DFT results

| Compound | System | Method | Remark | X-ray absorption onset E_onset at the O K edge (0.25 Mb criterion) [eV] | Spectral centroid Ec of the oxygen K-edge absorption in the range 528 to 548 eV [eV] | O K-edge NEXAFS peak position (1st of 3) [eV] | Absorption peak position E_peak at the O K edge (peak 2 of 3) [eV] | E_peak (O K-edge absorption, peak 3 of 3) [eV] |
|---|---|---|---|---|---|---|---|---|
| a-In–Ga–Zn–O with cation ratio In:Ga:Zn = 10:1:1 | O atom (neighbours Zn at 2.12 Å (which has 4 O), In at 2.15 Å (5 O), In at 2.15 Å (6 O), In at 2.18 Å (5 O)), defect-free, quenched sample 7, 1 eV broadening, energy scale calibrated to ZnO's measured peak | LAK with a full core hole on r²SCAN geometries | such values missed their lab check; a learned potential made the glass | 531.60 | 538.27 | 533.2 | 538.0 | 546.3 |